Calculated properties

Compound; Space group; Functional; Density of states within about 0.2 eV of the Fermi level [states/eV per atom]; Mean Fermi velocity [10⁵ m/s]
Ca2SnSb; Amm2; DFT (PBEsol); 0.563; 4.813